Formula, Symmetry, Functional, Absorption of a small sphere in water (400 to 700 nm) [μm²/μm³], Absorption of a small sphere in water (700 to 1350 nm) [μm²/μm³]
Ti3CuN, Cmcm, DFT (r2SCAN), 17, 4.5
YAu2Si, Cmcm, DFT (r2SCAN), 12, 6.2
W2Mo, I4/mmm, DFT (r2SCAN), 9.7, 5.3
W2RuB2, Pnnm, DFT (r2SCAN), 11, 3.7
Sc2Ni2Cu, C2/c, DFT (r2SCAN), 16, 5.2
VRuRhGa, P4mm, DFT (r2SCAN), 7.7, 3.7
Y2RhSn, P4/mmm, DFT (r2SCAN), 16, 5.1
PtAg3, R-3m, DFT (r2SCAN), 28, 2.4
ScHfGa4, Immm, DFT (r2SCAN), 11, 5.0
SrPdAuGe2, I-4m2, DFT (r2SCAN), 22, 8.6
HfVB4, Immm, DFT (r2SCAN), 15, 5.7
Na3AuIn2, Fd-3m, DFT (r2SCAN), 22, 5.5